Q: What does r²SCAN give for SbNO [Cc] (-0.5% biaxial strain in the (001) plane)?
A: The distance from Sb to its farthest first-shell neighbor is 1.942 angstrom and the lattice strain perpendicular to the (001) planes is 0.499 %.